DFT results

Compound	Space group	Theory	Conduction-band effective mass [m_e]
Li2MnBr6	R-3	r2SCAN+U+rVV10	1.90